First-principles data

EAM (force field) predicts that the (100) surface of B19 TiPd (Pmma) (13.6 Å film) has a surface energy of 1.39 J/m2.
HSEsol gives the (100) surface of CsNaPo (P4/nmm) (10.7 Å film) (remark: doubtful: it includes the strain energy of another functional's geometry) a surface energy of 0.25 J/m2.
MEAM (force field) gives a (11-20)-oriented Co2Fe2Mn3 surface (R-3m) (6.1 Å slab) a surface energy of 1.89 J/m2.
HSE predicts that a (101)-oriented BiSc2O2 surface (I4/mmm) (7.0 Å slab) (remark: doubtful: it includes the strain energy of another functional's geometry) has a surface energy of 0.93 J/m2.
AM05 predicts that a (001)-oriented CoLa3 surface (Pnma) (6.5 Å slab) (remark: doubtful: it includes the strain energy of another functional's geometry) has a surface energy of 1.08 J/m2.
PET-OMAD-S (machine-learned potential) predicts that the (001) surface of SnO2 (Fd-3m) (8.9 Å film) has a surface energy of 0.93 J/m2.
vdW-DF-cx predicts that a (11-20)-oriented YLaAsSb surface (R3m) (10.8 Å slab) (remark: doubtful: it includes the strain energy of another functional's geometry) has a surface energy of 1.31 J/m2.
MACE-MPA-0 (machine-learned potential) predicts that a (10-10)-oriented Ga5Ba surface (P6/mmm) (7.9 Å slab) has a surface energy of 0.52 J/m2.